Simulation summary

Calculations on LaReN3 (space group Pm-3m) with DFT (r2SCAN) yield a calculated energy gap of 0.00 eV.
Calculations on Cr3Fe9O16 (space group #12) with r2SCAN+U yield a max. atomic moment of 4.00 μB, a saturation magnetic polarisation J_s of 0.31 T and an energy of the lowest non-ferromagnetic order relative to the ferromagnetic state of -65 meV per magnetic atom.
With r2SCAN+rVV10, we obtain for MgMn2P2 (space group P21/m) a max. atomic moment of 4.06 μB, a saturation magnetic polarisation J_s of 0.00 T and an energy of the lowest non-ferromagnetic order relative to the ferromagnetic state of -345 meV per magnetic atom.
With r2SCAN+rVV10, we obtain for Lu2O5RbSc (space group #187) a ΔE_f of -3.48 eV per atom.